DFT results

Formula & System & Method & Remark & Thermochemical threshold energy at 0 K [eV] \\
\hline
gas-phase dissociative electron attachment e⁻ + MoCp(OH)2 → Mo(OH)2 + Cp⁻ & - & PBE0-D3(BJ)//ωB97X-D3(BJ) & not checked against measurements; a ground state's spin is unsure & 1.64 \\
the gas-phase dissociative electron attachment e⁻ + SnCl2(OtBu) → SnCl2 + OtBu⁻ & - & r2SCAN-D4//ωB97X-D3(BJ) & not checked against measurements & -0.26 \\
gas-phase dissociative ionization e⁻ + Pt(CO)2(SMe2) → Pt(CO)(SMe2)⁺ + CO + 2 e⁻ & - & r2SCAN-D4//ωB97X-D3(BJ) & not checked against measurements & 9.05 \\
reaction SnBr2I(g) + e⁻ → SnBr2⁺(g) + I⁻(g) + e⁻ & - & PBE0-D3(BJ)//ωB97X-D3(BJ) & not checked against measurements & 7.41 \\
gas-phase ion-pair formation e⁻ + SH(OMe) → SH⁻ + OCH3⁺ (rearranged) + e⁻ & - & r2SCAN-D4//ωB97X-D3(BJ) & not checked against measurements & 7.53 \\
gas-phase dissociative electron attachment e⁻ + Me2C=CH2 → CH3C(CH)CH3 + H⁻ & parent molecule: isobutene & PBE0-D3(BJ)//ωB97X-D3(BJ) & not checked against measurements & 4.05 \\
SiClBr2⁺ formation from gas-phase SiClBr2I (e⁻ + SiClBr2I → SiClBr2⁺ + I + 2e⁻) & - & r2SCAN-D4//ωB97X-D3(BJ) & not checked against measurements & 10.66 \\
dissociative attachment process e + GaCl2(NSi2H6) → Cl + GaCl(NSi2H6)⁻ in the gas phase & - & B2GP-PLYP-D3(BJ)//ωB97X-D3(BJ) & not checked against measurements & 1.41 \\